Calculated properties

Y<sub>2</sub>CdS<sub>4</sub> thiospinel, +3% biaxial strain in the (001) plane by PBE0 → calculated minimum vertical band gap 2.807 eV
Na<sub>2</sub>Cd<sub>3</sub>Te<sub>4</sub> [P-43m, No. 215] by PET-OMAD-S (machine-learned potential) → minimum optical phonon frequency ω<sub>min</sub> at the Γ point (imaginary modes negative) 35.98 cm⁻¹